[rigid-ion Morse (force field)] MgZn3O4 (space group I-42m), +1% uniaxial strain along [100]: strain energy = 0.160 meV/atom, uniaxial stress σ (positive in tension) = 0.445 GPa
[HSE06] Zr2CoSi2 (space group C2/m, No. 12), -3% strain applied along the [100] axis (remark: without LO-TO splitting): highest-frequency Γ mode without LO–TO splitting = 427 cm-1
[r2SCAN+SOC] Ca4N2HI (space group R-3m, No. 166): formation energy = -1.17 eV per atom
[SOGGA] Ga2Al3P2Sb3 (space group R3m): calculated bandgap = 0.31 eV